{"formula": "amorphous 1:1:4 indium-gallium-zinc oxide", "case": "O atom (bonded to 3 Zn; 3.32 Å from the defect) at interstitial H (charge +1; as a hydroxyl; nearest metals Zn at 2.3 Å, Ga at 2.6 Å, Ga at 2.7 Å, In at 2.9 Å and Zn at 2.9 Å)", "xc": "DFT-r2SCAN", "remark": "not checked against measurements; a learned potential made the glass; without the cell's charged background, about 0.2 eV higher per unit of positive charge; with the core hole its sign may differ", "initial-state O 1s core-level binding energy shift relative to the O average in the defect-free film [eV]": -0.54, "initial-state ΔBE(O 1s) vs. the same atom without the defect [eV]": 0.09}
{"formula": "amorphous In-Zn oxide (In:Zn = 5:1)", "case": "In atom (bonded to 6 O at 2.16 to 2.32 Å), defect-free, quenched sample 5", "xc": "r2SCAN with semicore states", "remark": "such values missed their lab check, which had only other elements; a learned potential made the glass; the sign means little, as η is near 1", "¹¹⁵In C_Q [MHz]": 141}
{"formula": "NaCl", "sg": "Fm-3m, no. 225", "case": "tensile axis ∥ [100], all other σij = 0", "xc": "RPBE", "remark": "not checked against measurements; in r2SCAN an instability sets in before the peak", "nominal tensile strain at the stress maximum [%]": 14.4}
{"formula": "Ge–Si bond cleavage in GeH2F-SiH3 (a cluster model of SiGe) by OH⁻ in aqueous solution", "case": "with 3 extra explicit water molecules and 1 M etchant, via an associative route", "xc": "ωB97M-V/C-PCM//B3LYP-D4", "remark": "this method missed its lab check; no saddle was found, so a constrained structure stands in for it", "free energy of the second transition state (Ge–Si bond breaking) relative to the isolated reactants at 25 °C [kJ mol⁻¹]": 75.2, "free energy of the Ge–O bond-forming transition state TS3 relative to the isolated reactants at 25 °C [kJ mol⁻¹]": 74.3}
{"formula": "adsorbed NH3 on Me-amd-precovered (1.9 nm⁻²) Ru(0001)", "case": "1.59 nm² cell, Me-amd: N,N'-dimethylacetamidinate", "xc": "RPBE//rev-vdW-DF2", "remark": "the same calculation in rev-vdW-DF2 missed its lab check on clean surfaces", "adsorption energy E_ads (negative = bound) [eV]": -0.27}
{"formula": "initially clean W(110) with 21.2 F atoms added per nm²", "case": "recoil ejection of F from the surface, momentum imparted along the outward normal to the topmost atom, F, held to the surface by 1 F-W bond, 0.85 nm² surface cell at 0 K", "xc": "DFT-r2SCAN", "remark": "this method missed its lab check on differences between elements' cohesive energies", "single-point removal energy of neutral F with no geometry optimization [eV]": 6.38}
{"formula": "SiH(NMe2)3 adsorbed on hydroxylated rutile SnO2(110), with 4.7 terminal OH and 4.7 bridging OH per nm²", "case": "coverage 0.78 × 10¹⁴ cm⁻², molecular state", "xc": "RPBE-D3//r2SCAN+rVV10", "remark": "not checked against measurements; depends on the slab's thickness; at best metastable, as a reacted form is lower in r2SCAN+rVV10", "adsorption energy (negative if bound) [eV]": -0.72}
{"formula": "bare (101) surface of anatase TiO2", "case": "surface Ti atom (bonded to 5 O, and to F of the adsorbate; 0.6 Å below the adsorbate-free surface's top heavy atom) beside reacted SiF4 (split into F3Si (on O and Ti) and F (on Ti)), adsorbed at a surface density of 0.86 × 10¹⁴ per cm²", "xc": "HSE06 ΔSCF on r2SCAN+rVV10 geometries", "remark": "its lab check passed, but had no case like this; its calibration, in a metal, may not carry over; other products may be lower; less sure, as electrons probably drifted into a level that the hole pulls down; less sure for a transition metal in a compound", "Ti 2p3/2 BE (vs. E_vac of the adsorbate-free surface, one-point calibration to experiment) [eV]": 464.23}
{"formula": "hydroxylated monoclinic HfO2(-111) surface (2.3 terminal OH/nm², 2.3 bridging OH/nm²)", "case": "C atom (bonded to 2 H, N and C; one of 8 alike) of intact adsorbed Hf(NEt2)4, adsorbed at a surface density of 0.57 × 10¹⁴ per cm²", "xc": "r2SCAN on r2SCAN+rVV10 geometries", "remark": "at best metastable, as a reacted form is lower", "ground-state q_Bader(C) [e]": 0.44, "net Bader charge of the core-ionized carbon atom, core-hole charge included [e]": -0.70, "adsorbate Bader electron gain in the core-hole state (overstates charge transfer)": 0.12, "range of initial-state C 1s core-level shifts among like atoms (max − min) [eV]": 0.89}
{"formula": "bilayer of HfSSe (S-Hf-Se from the bottom) on HfSSe (Se-Hf-S from the bottom) in AcB AcB stacking", "case": "bottom-up stacking notation, uppercase anions", "xc": "HSE06-D3(BJ) on r2SCAN+rVV10 geometries", "remark": "not checked against measurements; sensitive to the layer spacing, which this method didn't relax", "energy relative to the AcB CbA stacking [meV per unit cell]": -30.08}
{"formula": "wurtzite-structure AlN containing 16.7 at.% calcium and 16.7 at.% zirconium relative to total cations", "case": "ε = +1% (biaxial), (0001) film, Al32Ca8Zr8N48 SQS supercell, collective wurtzite-to-wurtzite inversion via the layered-hexagonal geometry", "xc": "r2SCAN+rVV10", "V‡ per cation site [Å3]": 22.33, "(c/a)_TS": 1.386, "computed band gap (at the transition state) [eV]": 1.0}
{"formula": "GeTe", "sg": "R3m, no. 160", "case": "polar rhombohedral structure, in biaxial tension in (10-10), equal strains in the plane, free along its normal", "xc": "DFT-r2SCAN", "remark": "past the first instability in r2SCAN", "mean in-plane Cauchy stress at a biaxial strain of 6% [GPa]": 2.52, "mean in-plane Cauchy stress at a biaxial strain of 8% [GPa]": 2.97, "mean in-plane Cauchy stress at a biaxial strain of 10% [GPa]": 3.31, "mean in-plane Cauchy stress at a biaxial strain of 12% [GPa]": 3.54, "mean in-plane Cauchy stress at a biaxial strain of 14% [GPa]": 3.68, "mean in-plane Cauchy stress at a biaxial strain of 16% [GPa]": 3.78}